Ba₂NiLi [R3m] by LDA (VWN) => electronic density of states near the Fermi level (within about 0.2 eV) 1.016 states/eV per atom, avg. Fermi velocity v_F 2.483 10⁵ m/s
SrSbBiO6 [P312] by OFR2 => mean atomic volume 15.3 Å³ per atom
Li₃Cu [Pmm2] by r2SCAN+D4 => electronic density of states near the Fermi level (within about 0.2 eV) 0.368 states/eV per atom, avg. Fermi velocity v_F 7.675 10⁵ m/s
CdSn₃S₄ [P4/mmm] by TM => theoretical energy band gap 0.00 eV